DFT results

r²SCAN+rVV10 on rescaled r²SCAN geometries predicts that Cl trapped at a vacancy of Zr in ZrB2 (P6/mmm) (Cl next to 4 B and 2 Zr) (remark: not checked against measurements) has a binding energy of interstitial Cl to the vacancy (positive if they attract, without zero-point energy) of 7.33 eV and a binding energy of interstitial Cl to the vacancy (positive if they attract, with zero-point energy from r2SCAN) of 7.38 eV.
r2SCAN meta-GGA gives Cl trapped at a vacancy of Al in TiAlN2 (I41/amd) (Cl next to 6 N and 3 Ti and 1 Al, one Ti atom moved from its own site to a site of Al) (remark: not checked against measurements; the small cell strains the interstitial, raising its energy; the lone vacancy reconstructs, with one Ti atom moved from its own site to a site of Al) a binding energy of interstitial Cl to the vacancy (positive if they attract, without zero-point energy) of 1.60 eV and a binding energy of interstitial Cl to the vacancy (positive if they attract, with zero-point energy) of 1.59 eV.